compound & space group & case & theory & remark & result \\
\hline
bct Sn & I4/mmm, no. 139 & neutral carbon interstitial, 32 atoms per supercell & PBE+D3 & doubtful: the k-mesh, or the interpolation on it, may be too coarse & DOS within ~0.4 eV of E$_{F}$ 0.561 states/eV per atom \\
trigonal TiHfSSe$_{3}$ & P3m1, no. 156 & - & PBE+D3(BJ) & - & DOS within ~0.4 eV of E$_{F}$ 0.204 states/eV per atom \\
trigonal CuAl$_{2}$ & P$\bar{3}$m1, no. 164 & tin at the aluminum position, 1/18 substitution & DFT-r2SCAN & - & DOS within ~0.4 eV of E$_{F}$ 0.246 states/eV per atom \\
orthorhombic TaTiSi$_{4}$ & F222, no. 22 & neutral titanium vacancy, 36 atoms per supercell & r2SCAN+SOC & - & DOS within ~0.4 eV of E$_{F}$ 0.280 states/eV per atom \\
orthorhombic Al$_{4}$RuMo & Cmmm, no. 65 & - & RPBE & - & DOS within ~0.4 eV of E$_{F}$ 0.838 states/eV per atom \\
rhombohedral Mg$_{4}$CdSeTe$_{4}$ & R$\bar{3}$m, no. 166 & - & DFT (LDA) & - & DOS within ~0.4 eV of E$_{F}$ 0.154 states/eV per atom \\
rhombohedral AlTaCSi & R3m, no. 160 & - & MS2 & - & DOS within ~0.4 eV of E$_{F}$ 0.266 states/eV per atom \\
TiVCo2Si2 & Pmn21 & neutral Ti-on-V antisite, 24-atom cell & DFT-PBE & - & DOS within ~0.4 eV of E$_{F}$ 0.785 states/eV per atom \\
trigonal Hf$_{2}$SeTe$_{3}$ & P3m1, no. 156 & arsenic at the tellurium position (site 3 of 3), 1/12 substitution & r2SCAN+rVV10 & - & DOS within ~0.4 eV of E$_{F}$ 0.249 states/eV per atom \\
trigonal CSi$_{2}$ & P3m1, no. 156 & neutral oxygen interstitial, 24 atoms per supercell & GFN1-xTB (tight binding) & doubtful: the cells may differ in a second way, such as a distortion that only some of them made, so their differences needn't come from the stated change & DOS within ~0.4 eV of E$_{F}$ 0.171 states/eV per atom \\
HfTaS2Te2 & - & sheet & DFT-PBE & doubtful & DOS within ~0.4 eV of E$_{F}$ 0.442 states/eV per atom \\
trigonal Sn$_{8}$Ge$_{4}$PbSi$_{3}$ & P3m1, no. 156 & - & DFT-r2SCAN & - & DOS within ~0.4 eV of E$_{F}$ 0.182 states/eV per atom; energy of mixing ΔE$_{mix}$ (reference states: Sn$_{2}$GeSi and Sn$_{2}$GePb, both in space group P3m1) -3.206 meV atom⁻¹ \\
monoclinic NbTaAsP & Cm, no. 8 & (010) biaxial strain ε$_{∥}$ = -0.75%, ordered-cell indexing & DFT-r2SCAN & - & DOS within ~0.4 eV of E$_{F}$ 0.206 states/eV per atom \\
tetragonal Ti$_{2}$CN & P4/mmm, no. 123 & neutral titanium vacancy (next to 4 C and 2 N), 32 atoms per supercell & WC & - & DOS within ~0.4 eV of E$_{F}$ 0.282 states/eV per atom \\
monoclinic Sn$_{3}$Ge$_{4}$C$_{3}$ & Cm, no. 8 & - & DFT-PBE & doubtful & DOS within ~0.4 eV of E$_{F}$ 0.093 states/eV per atom \\
Zr3CN2 & P-3m1 & neutral B interstitial, 24-atom cell & DFT-PBE & - & DOS within ~0.4 eV of E$_{F}$ 0.266 states/eV per atom \\
orthorhombic Co$_{2}$C & Pnnm, no. 58 & phosphorus at the carbon position, P doping level: 25% & WC & - & DOS within ~0.4 eV of E$_{F}$ 0.896 states/eV per atom \\
WC-type TaC & - & - & DFT-PBEsol & - & DOS within ~0.4 eV of E$_{F}$ 0.722 states/eV per atom \\
rhombohedral TaSiC$_{2}$ & R3m, no. 160 & phosphorus at the silicon position, 1/7 substitution & DFT-PBE & - & DOS within ~0.4 eV of E$_{F}$ 0.377 states/eV per atom \\
trigonal Sn$_{3}$CGe$_{2}$ & P3m1, no. 156 & - & vdW-DF-C09 & - & DOS within ~0.4 eV of E$_{F}$ 0.148 states/eV per atom \\
hexagonal MoNbSe$_{4}$ & P$\bar{6}$m2, no. 187 & tungsten at the molybdenum position, 1/4 substitution & DFT-r2SCAN & - & DOS within ~0.4 eV of E$_{F}$ 0.377 states/eV per atom \\
Z phase (CrNbN) & - & -1.2% biaxial strain in the (001) plane & DFT (LDA) & - & DOS within ~0.4 eV of E$_{F}$ 0.371 states/eV per atom \\
Zr$_{2}$CS MAX phase & - & neutral carbon vacancy, 32 atoms per supercell & DFT-r2SCAN & doubtful & DOS within ~0.4 eV of E$_{F}$ 0.338 states/eV per atom \\
W2ReO9 & Cmmm & neutral O vacancy (site 2 of 4), 24-atom cell & DFT-PBE & - & DOS within ~0.4 eV of E$_{F}$ 0.319 states/eV per atom \\